Calculations on RbAcSeTe (R3m) with HSE06 yield a theoretical band gap E_g of 2.77 eV. With r2SCAN, we obtain for Bi2Te2SeS (P-1) (at the lattice parameters of Sb2Te2SeS) (remark: doubtful: the gap is so narrow that the bands may be crossed or inverted) a theoretical lowest direct bandgap of 0.308 eV. Calculations on ZnPbHgSnS4 (Pmm2) with HSE06 yield a theoretical band gap E_g of 0.28 eV. Calculations on AgZn3 (I4/mmm) with HSE06 (remark: doubtful) yield an average v_F of 11.17 10⁵ m/s.